## H interstitial in 1:1:1 (In:Ga:Mg) amorphous In-Ga-Mg oxide, charge -1, hydroxyl O bonded to Mg at 2.02 Å and In at 2.14 and 2.64 Å, next O at 1.66 Å from H
r²SCAN results
remark: a learned potential made the glass; this method's wavenumbers just missed their lab check
harmonic O-H stretching frequency: 3201 cm^-1
r(O–H): 0.988 angstrom
Bader charge on H: 0.61 e